crystal; space group; case; theory; remark; result
monoclinic hafnia; -; H–N defect pair (H_{i}–N_{i}), most favourable atomic arrangement for each defect charge; r²SCAN; "the pair may not be bound; not checked against measurements"; "relaxation volume ΔV_rel of the +3 charge state, Fermi energy at the valence band edge 6.8 Å³; relaxation volume ΔV_rel of the +3 charge state, Fermi energy at the conduction band edge 9.4 Å³"
zirconium orthosilicate (ZrSiO4); No. 141; oxygen–zirconium divacancy (VO–VZr), most favourable atomic arrangement for each defect charge; HSE06; not checked against measurements; "relaxation volume ΔV_rel of the -2 charge state, Fermi energy at the valence band edge 9.9 Å³; relaxation volume ΔV_rel of the -2 charge state, Fermi energy at the conduction band edge 1.1 Å³; strain derivative of the defect formation energy, dE_f/dε, for biaxial tension in the (001) plane, q = -2, E_F at the VBM -96 meV/%; strain derivative of the defect formation energy for uniaxial stress along [100] (tensile strain positive), charge state -2, E_F at the VBM, minimum over defect orientations -81 meV/%; max. dE_f/dε over orientations (uniaxial stress ∥ [100], tensile ε > 0, q = -2, E_F = E_VBM) -11 meV/%"